free-standing (001) slab of polar orthorhombic (Pca21) HfO2 with 4 cation layers, c-axis polarization, per 26 Å² cell: 1 extra F⁻ on the positive side, 1 F in place of O on the negative side | one-shot HSE06 on r2SCAN+rVV10 orbitals and geometries (remark: this method missed its lab check; the k-mesh can miss a band edge) | ionization energy from the bulk VBM at the positive polar surface: 7.69 eV | depth of the bulk valence band maximum below the vacuum level of the negative polar face: 8.77 eV
free-standing rutile (P42/mnm) TiO2(101) slab with 7 cation layers, bare surfaces | one-shot HSE06 on r2SCAN+rVV10 orbitals and geometries (remark: not checked against measurements; the k-mesh can miss a band edge) | E_vac − E_VBM averaged over both surfaces: 7.62 eV
a free-standing (111) film of 3 cation layers cut from cubic P-43m ZrO2, bare, held to its symmetry | HSE06 on r2SCAN+rVV10 geometries (remark: this method missed its lab check; keeps its phase only while its symmetry is held; the k-mesh can miss a band edge) | ionization energy from the bulk VBM at the surface with the higher vacuum level: 8.33 eV | E_vac − E_VBM(bulk) on the side with the lower vacuum level: 8.28 eV
unsupported (111) thin film of fluorite-structured CeO2 (Fm-3m) with 6 cation layers, bare surfaces | r2SCAN+rVV10 (remark: not checked against measurements; the k-mesh can miss a band edge) | E_vac − E_VBM averaged over both surfaces: 6.61 eV | depth of the conduction band minimum below the vacuum level, averaged over both faces: 4.48 eV | computed bandgap (counting any surface states): 2.14 eV
a free-standing (101) film of 8 cation layers cut from polar orthorhombic (Pca21) Hf0.5Zr0.5O2, polar axis c, Hf and Zr in alternate planes, with 3 × (O replaced by NH) on each face per 37 Å² cell | r2SCAN+rVV10 (remark: the same calculation in HSE06 missed its lab check; it may have no barrier to the lower form; sensitive to the arrangement of H; only metastable; the k-mesh can miss a band edge) | ionization energy from the bulk VBM at the positive polar surface: 5.12 eV | depth of the bulk valence band maximum below the vacuum level of the negative polar face: 6.95 eV
a free-standing (11-20) film of 6 cation layers cut from α (corundum, R-3c) Al2O3, indexed on a 4.8 × 4.8 × 13.0 Å cell, at +2% biaxial strain, bare | one-shot HSE06 on r2SCAN+rVV10 orbitals and geometries (remark: this method missed its lab check; the k-mesh can miss a band edge) | ionisation energy I from bulk E_v (mean of top and bottom faces): 9.40 eV
M-phase (P21/c) HfO2 (-111) film with 6 layers of metal ions and vacuum on both sides, 1 Hf of the second cation layer replaced by Be, with 1 O vacancy, per 44 Å² cell, no adsorbates | r2SCAN+rVV10 (remark: not checked against measurements; the k-mesh can miss a band edge) | IP (surface near the dopants): 6.82 eV | far-side ionization potential (IP): 6.84 eV | electron affinity χ on the dopant side: 2.84 eV | electron affinity of the far surface: 2.85 eV | computed bandgap (counting any surface states): 3.99 eV
a free-standing (10-10) film of 6 cation layers cut from wurtzite (P63mc) AlN, 2×1 cell, with 1 NH3 taken up on each face per 31 Å² cell | r2SCAN+rVV10 (remark: not checked against measurements; sensitive to the arrangement of H; the k-mesh can miss a band edge) | E_vac − E_VBM averaged over both surfaces: 4.19 eV | depth of the conduction band minimum below the vacuum level, averaged over both faces: 1.11 eV | computed bandgap (counting any surface states): 3.07 eV
free-standing (100) film of 2 cation layers cut from body-centred tetragonal (P42/mnm) GaN, Miller indices referred to a 5.5 × 5.5 × 3.2 Å cell, clean surface | one-shot HSE06 on r2SCAN+rVV10 orbitals and geometries (remark: this method missed its lab check; the k-mesh can miss a band edge) | ionisation energy I from bulk E_v (mean of top and bottom faces): 6.23 eV
a free-standing (101) film of 5 cation layers cut from rutile (P42/mnm) SnO2, bare | one-shot HSE06 on r2SCAN+rVV10 orbitals and geometries (remark: this method missed its lab check; the k-mesh can miss a band edge) | ionisation energy I from bulk E_v (mean of top and bottom faces): 8.67 eV
a free-standing (001) film of 6 cation layers cut from polar orthorhombic (Pca21) ZrO2, polar axis c, 1×2 cell, with 2 × (OH⁻ added on the positive face and H⁺ added on the negative face), doped with 2 Al for Zr and 1 O vacancy per 53 Å² cell, dopants in the outermost cation layer at the polarization's negative face | r2SCAN+rVV10 (remark: not checked against measurements; includes a lasting rearrangement of the host; sensitive to the arrangement of H; the k-mesh can miss a band edge) | ionization potential (IP) on the positive-polarization side: 6.71 eV | ionisation energy at the polarisation's negative face: 6.82 eV | electron affinity (EA) on the face with positive polarisation charge: 2.66 eV | electron affinity χ of the negatively poled surface: 2.76 eV | computed bandgap (counting any surface states): 4.05 eV